Simulation summary

[revPBE] Pt4S5Se3 in Cm, fixed Sn4S5Se3 cell: calculated band gap = 1.01 eV
[PBE+D3(BJ)] alpha-BeCl2 in Ibam: calculated band gap = 6.49 eV
[PBE0@PBE] Ge4SSe2Te in Pm, uniaxially strained by -1% along [010]: calculated band gap = 1.69 eV
[HSE03] InBAs2 in P3m1: calculated band gap = 0.00 eV